Calculated properties

Crystal	Space group	Case	Method	Remark	Result
Ag2ZnSnS3Te	Cm	Cm-type order, 67% pairs of dissimilar atoms	MS-PBEl	doubtful: it includes the strain energy of another functional's geometry	energy relative to the Cm order with 100% unlike pairs 21.09 meV/atom
Mg3Hg2Se5	I-4m2	+1.5% biaxial strain in the (001) plane, other dimensions held	LDA	-	hole mass (harmonic mean over directions) 0.275 m_e
TiAg4Cu5	P3m1	-	r2SCAN	-	formation energy 0.13 eV per atom
LiF2H	R-3m	+3% (11-20) biaxial strain	GW (G₀W₀@PBEsol)	-	computed band gap 12.38 eV
C12H16CdN2S8	C2/m	-	rVV10	-	electron effective mass 1.53 electron masses
MgHgS2	P21/m	-	rev-vdW-DF2	-	hole mass (harmonic mean over directions) 0.402 m_e
CeNi2In	Fm-3m	using the CeAu2In cell parameters	PBEsol	-	computed band gap 0.00 eV
Mn2NiGa3	P4/mmm	-	MACE-MPA-0 (machine-learned potential)	-	lowest optical phonon at the zone centre (negative if imaginary) 86.34 cm⁻¹